Computed values

Calculations on IrNi3 [Pm-3m] with r2SCAN yield a density of 13.37 g/cm³, a mean distance to the nearest neighbour of 2.529 Å, a lattice constant a of 3.576 Å and a mean distance from the Ni site to its 12 nearest neighbours of 2.529 Å.
With PBEsol, we obtain for In5P2As3 [Cm] (P = 3 GPa) (remark: without LO-TO splitting) a highest zone-center phonon frequency of 334 cm-1.
With HSE06, we obtain for ScNbS4 [P2/c] a mean distance from Sc to its 6 nearest neighbours of 2.574 Å.
Calculations on Mo6Ge2P [P-62m] with r2SCAN yield a formation energy of -0.17 eV/atom.
With GW (G0W0@r²SCAN), we obtain for AgCdPO4 [I-4] (at the lattice parameters of NaCdPO4) a calculated smallest direct gap of 4.394 eV.
With LDA, we obtain for YCuSi [Cmcm] a density of states within about 0.4 eV of the Fermi level of 0.483 states/eV per atom.
Calculations on FeAlGe [P4/nmm] (+4.5% shear, axes [110] and [001]) with HSE06 yield a calculated band gap of 0.00 eV.
Calculations on CoIrGe2 [Pmn21] with optB88-vdW yield a formation energy of -0.23 eV/atom.